band alignment in G0W0 (on r²SCAN's bands) predicts that a (11-20)-oriented surface of rhombohedral AlGaSb2 (#160) has a quasiparticle ionisation energy (IE) from G_0W_0 of 5.46 eV and an E_vac − E_CBM (G0W0, most stable face) of 4.27 eV.
DFT-r2SCAN predicts that CuZr2S4 (Fd-3m) has a shear modulus of 34 GPa and a modulus of elasticity of 91 GPa.
HSEsol gives monoclinic O5Pb3Ti (#4) a theoretical VBM–CBM gap of 3.4 eV.
HSE06 with spin-orbit coupling where it matters, averaged at 300 K, over all directions gives rhombohedral SbSiTe3 (#148) a HSE06 mean hole effective mass m_h* of 0.54 mₑ.
RPBE gives a (011)-oriented surface of orthorhombic IrSi an adsorption energy of OH calculated with the RPBE functional of -0.98 eV, an adsorption energy of OOH calculated with the RPBE functional of 2.59 eV and an E_ads(OH) − E_ads(OOH) (RPBE) of -3.57 eV.
r²SCAN+rVV10 predicts that a (001)-oriented surface of tetragonal GaPZr4 (#124) has a work function φ of 4.3 eV.
DFT-r2SCAN predicts that a (100)-oriented surface of orthorhombic Ca2SiZn5 (#63) has a surface energy per unit area of 1.1 J/m^2.
r²SCAN+rVV10 predicts that GaZrSe (P4/nmm) has a formation energy of -1.1 eV atom⁻¹.
r²SCAN+rVV10 gives hexagonal Bi2CoSc6 (#189) a highest magnetic moment on any atom of 1.11 μB, a net magnetization of 0.19 T, an absolute value of the spin polarization at E_F of 41 % and an energy change from FM to the most stable non-FM ordering of 56 meV per magnetic atom.
DFT-r2SCAN predicts that orthorhombic Al3Gd2Si4 (#64) has a bulk modulus of 88 GPa.
r²SCAN+rVV10 predicts that monoclinic CuC6N4H6 (#14) has a shear modulus of 4 GPa and a modulus of elasticity of 12 GPa.
DFT-r2SCAN predicts that cubic CoPdV6 (#200) has a formation energy of -0.1 eV atom⁻¹.
DFT-HSE06 gives monoclinic Bi4O12Ti3 (#9) a theoretical VBM–CBM gap of 3.8 eV. In experiments on Bi4O12Ti3 (phase not stated), the band gap is 3.2 eV.
the study of adsorption in HSE06+D4 (starting from r²SCAN's structures) gives a (104)-oriented surface of tetragonal Ge3La2LiNi4 (#115) (remark: on one of two sides that nearly tie) a H* adsorption energy ΔE_ads (hybrid DFT, HSE06+D4) of -1.07 eV, an adsorption energy E_ads of CO calculated using HSE06 with the D4 dispersion correction of -2.27 eV and a difference in adsorption energies (H minus CO) at the HSE06-D4 level of 1.21 eV.
optB86b-vdW predicts that CuTa2S4 (Pmn21) has a formation energy of -1.0 eV atom⁻¹.
DFT-r2SCAN gives a neutral missing oxygen atom (v_O) in monoclinic B2FeO4 (#14) (oxygen-rich environment) a defect formation enthalpy ΔH_f of 6.1 eV.